Simulation summary

Compound & Symmetry & Functional & Remark & Formation energy from the elements [eV/atom] \\
\hline
SiGeS2Se2 & P-3m1 & rVV10 & - & -0.29 \\
orthorhombic MgHg2Cd2S5 & Imm2 & HSE06 & - & -0.73 \\
rhombohedral BeHg3TeS3 & R3m & PET-OMat-S (machine-learned potential) & - & -0.27 \\
tetragonal Sb2Te & P4/nmm & rVV10 & - & 0.19 \\
orthorhombic Cs2TaNbO6 & Amm2 & HSE06 & doubtful: it includes the strain energy of another functional's geometry & -2.47 \\
YScB4 & Immm & SevenNet-0 (machine-learned potential) & - & -0.72 \\
CsAcSeTe & R3m & MS-B86bl & - & -1.68 \\
orthorhombic Mg2Zn2S3Te & Amm2 & MS-PBEl & - & -0.94 \\
monoclinic SnZn4Te2Se3 & Cm & HSE06 & doubtful: it includes the strain energy of another functional's geometry & -0.60 \\
monoclinic AgSbO2 & C2/c & r²SCAN & - & -0.93 \\
trigonal SrSn2S3 & P-3m1 & r²SCAN & - & -1.05 \\
triclinic In4AlGaAs4Sb2 & P1 & PET-OMAD-S (machine-learned potential) & - & -0.18 \\
tetragonal Rh3Si & P4/mmm & MACE-MPA-0 (machine-learned potential) & - & -0.40 \\
BaRhSbO6 & P312 & HSE06 & - & -1.50 \\
tetragonal SrB2C2 & I4/mcm & PBEsol & - & -0.31 \\
CdZn3Ge2O8 & R-3m & r²SCAN & - & -1.62 \\
hexagonal Au3Ni & P6_3/mmc & MACE-MPA-0 (machine-learned potential) & - & 0.09 \\
tetragonal HfTiMnNi & P4mm & OFR2 & - & -0.36 \\
orthorhombic Zr3In & Pmmm & optB86b-vdW & - & -0.20 \\
tetragonal Y3Sc2Al2N7 & I4/mmm & r²SCAN+D3(BJ) & - & -1.70 \\
tetragonal YPtAu2 & I4/mmm & HSE06 & - & -0.85 \\
Mg4Pt2InAl & P-6m2 & r²SCAN+SOC & - & -0.65 \\
Y3Lu3Al2O2 & Fmmm & r²SCAN & - & -1.46 \\
orthorhombic SrCaPb2O6 & Pmc2_1 & r²SCAN+rVV10 & doubtful: it includes the strain energy of another functional's geometry & -2.01 \\